Simulation summary

When ordered HfTe0.25Se0.75 in C2 (+1.6% biaxial strain parallel to (010), zero out-of-plane strain) is calculated with DFT-LDA, the calculated band-gap energy is 0.00 eV.